When LiNbRuGe in F-43m, #216 is calculated with GAM (remark: doubtful), the average ε<sub>∞</sub> is 26.51 and the static refractive index n(0) averaged over directions is 5.149.